Compound  Space group  Case  Theory  Remark  Result
*CHC(CF)O → *CHC(C)O + *F over Cu(111)  -  -  rev-vdW-DF2  this method missed its lab check  activation barrier relative to the adsorbed reactant 0.92 eV
HF adsorbate on the Al termination of θ-CuAl₂(001) with an existing fluorine adlayer of 10.9 atoms nm⁻²  -  1.46 nm² of surface per periodic cell  r2SCAN+rVV10//rev-vdW-DF2  the same calculation in rev-vdW-DF2 missed its lab check on clean surfaces; the surface itself rearranges; the layer rearranges into a lower form than its reference; the layer has a lower arrangement that the search missed; the search may have missed a lower arrangement of the layer; may include a further rebuilding of the surface  E_ads (negative if bound) -1.08 eV
the product complex of the gas-phase ligand exchange InF3 + AlH3 → InHF2 + AlH2F  -  singlet  PBE0-D3(BJ)//ωB97X-D3(BJ)  not checked against measurements  enthalpy minus the summed enthalpies of the isolated reactants, all at 298 K -375.5 kJ mol⁻¹
MeOH adsorbed on bare TiN(111), ending in Ti  -  molecular adsorbate, areal density 1.08 nm⁻²  rev-vdW-DF2  the same calculation in r2SCAN+rVV10 missed its lab check; at best metastable, as a reacted form is lower in r2SCAN+rVV10  adsorption energy E_ads (negative = exothermic) -1.04 eV
(Be, Hf)-codoped w-AlN with Be on 25% and Hf on 25% of cation sites  -  relaxed lattice parameters and positions (zero stress), one Al₂₄Be₁₂Hf₁₂N₄₈ SQS, no configurational averaging  r2SCAN+rVV10  not checked against measurements  lattice constant a 3.213 Å; lattice constant c 4.825 Å
amorphous-phase InGaZnO₄  -  In atom (bonded to 5 O; 3.06 Å from the defect) at an O vacancy holding two H (charge +2; as one H on metal and a hydroxyl; the missing O was bonded to 3 In; nearest metals In at 2.0 Å, In at 2.1 Å, In at 2.3 Å, Zn at 3.1 Å and In at 3.2 Å)  r2SCAN  not checked against measurements; a learned potential made the glass; without the cell's charged background, about 0.2 eV higher per unit of positive charge; with the core hole its sign may differ  initial-state contribution to the In 1s binding energy shift from the average over In atoms in the defect-free film 0.25 eV; In 1s binding energy shift without final-state effects, relative to the same atom in the absence of the defect 0.10 eV
amorphous In-Ga-Zn oxide (In:Ga:Zn = 1:3:2)  -  O atom (neighbours Ga at 1.79 Å (which has 4 O), Ga at 1.83 Å (3 O), Zn at 2.46 Å (5 O); 3.4 Å from the defect) at an O vacancy (charge +1; the missing O was bonded to 2 Ga and 1 Zn; nearest metals Ga at 1.8 Å, Ga at 1.9 Å, Zn at 2.7 Å, Ga at 3.5 Å and Zn at 3.6 Å)  LAK on r2SCAN geometries  not checked against measurements; a learned potential made the glass; this form is never the stable one in HSE06  isotropic component of the ¹⁷O hyperfine tensor -21.8 MHz; oxygen-17 principal hyperfine parameter A of smallest magnitude -9.8 MHz; intermediate-magnitude ¹⁷O A-tensor principal component -10.3 MHz; largest-magnitude principal component of the oxygen-17 hyperfine interaction -45.3 MHz
slab model of the tetragonal ZrO₂ (101) surface (P42/nmc, free-standing, 5 cation layers)  -  indexing cell 3.6 Å × 3.6 Å × 5.2 Å, H₂O uptake of 4 per 45 Å² per side  r2SCAN+rVV10  not checked against measurements  σ_surf along the 7.19 Å cell vector (tension-positive convention) -1.37 N/m; surface stress f_⊥ (perpendicular to the 7.19 Å cell edge, positive for tension) 0.94 N/m; absolute shear surface stress along the 7.19 Å lattice vector 0.01 N/m
60°-aligned MoS₂ (bottom)/WS₂ (top) heterobilayer with stacking order AbA-CbC  -  stacking sequence read from the bottom up, capital letters denote anions, lattice-matched by strain  optB86b-vdW  not checked against measurements; sensitive to the choice of valence shells  stacking energy relative to AbA BaB 16.67 meV per unit cell; perpendicular distance between facing atomic planes of neighbouring layers 3.133 Å
amorphous-phase Ga₂O₃  -  Ga atom (bonded to 5 O at 1.90 to 1.97 Å), pristine, quenched model 4  r2SCAN with semicore states  such values missed their lab check; a learned potential made the glass  gallium-71 quadrupolar coupling C_Q -16.1 MHz
a-InGaZnO (In:Ga:Zn = 3:1:2)  -  Ga atom (bonded to 4 O; 2.90 Å from the defect) at an O vacancy holding one H (charge +1; as H on metal; the missing O was bonded to 1 In, 1 Ga and 2 Zn; nearest metals Zn at 2.0 Å, Zn at 2.0 Å, In at 2.5 Å, Ga at 2.9 Å and Ga at 3.2 Å)  LAK on r2SCAN geometries  such values missed their lab check; a learned potential made the glass  gallium-71 quadrupolar coupling C_Q 20.2 MHz
Sn(NMe2)4 adsorbed on bare Pt(111)  -  molecular adsorbate, areal density 0.94 nm⁻²  rev-vdW-DF2  the same calculation in r2SCAN+rVV10 missed its lab check; partly dissociated, with a bond stretched by over 18%  adsorption energy E_ads (negative = exothermic) -3.89 eV
a-SiO₂ slab with 4.1 surface OH per nm²  -  reaction O-H* + MoOCl4 → O-MoOCl3* + HCl at a full inhibitor layer of (dimethylamino)trimethylsilane (bound by SiMe3(NMe2) + H* → SiC3H9* + C2H7N; 2.8 per nm²), cell footprint 1.45 nm²  rev-vdW-DF2//r2SCAN+rVV10  not checked against measurements; one patch of a glass that a learned potential made; the slab has a lower form  TS energy relative to separated reactants 1.92 eV; energy barrier with respect to the adsorbed state 2.37 eV; ΔE_TS = E_TS(with inhibitor) − E_TS(without inhibitor), best site on each surface 2.20 eV; reaction energy to the adsorbed products, relative to the separated reactants 0.78 eV; net reaction energy with reactants and products at infinite separation 1.03 eV
gas-phase reaction Si(CH3)3(NHSi(CH3)3) + B(OH)(OSiH3)2 → Si(CH3)3(OB(OSiH3)2) + Si(CH3)3(NH2)  -  second reactant: a molecular model of boron's hydroxyl; surface modeled: silica  transition-state theory with Eckart tunneling on PBE0-D3(BJ)//ωB97X-D3(BJ)  not checked against measurements  common logarithm of the high-pressure limiting rate coefficient in cm³ molecule⁻¹ s⁻¹ at 100 °C -27.1; common logarithm of the high-pressure limiting rate coefficient in cm³ molecule⁻¹ s⁻¹ at 200 °C -25.0; common logarithm of the high-pressure limiting rate coefficient in cm³ molecule⁻¹ s⁻¹ at 300 °C -23.6; common logarithm of the high-pressure limiting rate coefficient in cm³ molecule⁻¹ s⁻¹ at 400 °C -22.6
splitting of surface-bound SiH₂Br₂ into surface-bound SiHBr₂ and one hydrogen adatom on the silicon/titanium-terminated (131) face of C54 TiSi₂ (a-axis shortest, c-axis longest)  -  -  harmonic transition-state theory on RPBE//rev-vdW-DF2  the barrier may be too low, as DFT didn't follow the whole path; it probably has a faster way to split  log10 k_b (s⁻¹ per site, unit coverages) at 300 °C 5.6; log10 of the reactive sticking coefficient at 300 °C -0.2
wurtzite GaN  P63mc  Al on Ga's site next to a vacancy of Ga, charge -2, spin 1/2, about C1 symmetry, nucleus: N with 3 Ga at 1.92 to 1.93 Å, with the most spin  r2SCAN on HSE06 geometries  in a test radical the isotropic part was over 25% off the all-electron value  isotropic hyperfine parameter A_iso of ¹⁴N 60.6 MHz; b(¹⁴N) in A∥ = a + 2b 36.6 MHz
gas-phase reaction NbOBr3 → NbOBr2 + Br  -  -  r2SCAN-D4//PBE0-D3(BJ)  not checked against measurements  bond dissociation enthalpy (BDE) at 298 K 383.2 kJ mol⁻¹
clean W(110) surface  -  Mo atom (in C5MoO5; bonded to 5 C, and to 4 W of the surface) of reacted Mo(CO)6 (split into C5MoO5 (on W) and CO (on W)), areal coverage of 0.88 per square nanometer  PBEsol ΔSCF on r2SCAN+rVV10 geometries  not checked against measurements; other products may be lower; less sure for a transition metal in a compound  Mo 3d5/2 core-level shift vs. Mo bonded to 6 C in gaseous molybdenum hexacarbonyl (adsorbate-free surface work function added) -2.19 eV
aqueous reaction Si(OH)₃-NHSiF₃ + HF + H₃O⁺ (Si–N cleavage, silicon nitride cluster model)  -  1 M pre-complexed etchant, +3 explicit H2O, associative route  ωB97M-V/SMD//B3LYP-D4  this method missed its lab check; in ωB97M-V/SMD it lies below a neighboring minimum, so is no barrier from that side  free energy of the hydrogen-transfer transition state TS2 with respect to the isolated reactants at 25 °C 30.8 kJ mol⁻¹
the gas-phase reaction Hf(MeCp)(NH2)3 → Hf(MeCp)(NH2)2 + NH2  -  -  ωB97M-V//PBE0-D3(BJ)  not checked against measurements  bond dissociation enthalpy (BDE) at 298 K 428.3 kJ mol⁻¹; G(products) − G(reactants) at 298 K and 1 bar 376 kJ mol⁻¹; G(products) − G(reactants) at 500 K and 1 bar 342 kJ mol⁻¹; G(products) − G(reactants) at 700 K and 1 bar 309 kJ mol⁻¹
gas-phase dissociative ionization e⁻ + NsBu2 → CH3CH2CH(CH3)NC(CH3)CH2CH3 + H⁺ + 2 e⁻  -  parent molecule: di-sec-butylaminyl radical  ωB97M-V//ωB97X-D3(BJ)  not checked against measurements  thermodynamic threshold (T = 0 K) 14.66 eV
N-site-doped GaN (P63mc, [Te]/([Te]+[N]) = 2.78%, N_Te = 1.2×10²¹ cm⁻³)  -  periodically repeated neutral dopants, lattice constants fixed at the undoped r2SCAN values, no SOC  HSE06 on r2SCAN geometries  not checked against measurements  ε_F − ε_c for rigid undoped-host bands at matched electron concentration 1.329 eV; density of states at the Fermi energy for a rigid-band model of the pristine host with equal electron density 2e+21 per eV per cm³
the aqueous cleavage of the Si-N bond of Si(NH2)3-NHSiH3 (a cluster model of silicon nitride) by water (helped by H3PO4)  -  3 further explicit waters, etchant at 1 mol/L, associative path  r2SCAN-D4/SMD//B3LYP-D4  this method missed its lab check  free energy of the fifth transition state (hydrogen transfer) with respect to the isolated reactants at 25 °C -42.9 kJ mol⁻¹; ΔG(INT5, adduct) at 25 °C relative to separated reactants -49.3 kJ mol⁻¹; ΔG(TS6, Si–N cleavage) vs. separated reactants at 25 °C -25.8 kJ mol⁻¹; ΔG_PC relative to isolated reactants (T = 25 °C) -127.8 kJ mol⁻¹
isolated system of one neutral arsenic atom and one neutral barium atom  -  lowest-energy electronic solution found, vs. two non-interacting atoms  scalar-relativistic ωB97M-V  not checked against measurements  pair interaction energy at an interatomic distance of 2.2 Å 0.172 eV; pair interaction energy at an interatomic distance of 2.4 Å -1.066 eV